Computed values

Crystal; Space group; Case; Theory; Result
TaTiSi4; P2/c; +1.5% equibiaxial strain in (100); HSE06; "DOS within ~0.4 eV of EF 0.235 states/eV per atom; total energy per atom referenced to zero strain 7.308 meV per atom; direction-averaged in-plane stress σip (positive for tension) 5.375 GPa"
In3Ga3N3PAs2; P1; at 4.5 GPa; r2SCAN; DOS within ~0.4 eV of EF 0.136 states/eV per atom